At the r2SCAN level, AgF2O2P [C2/c] shows a volume of 15.7 Å³ per atom.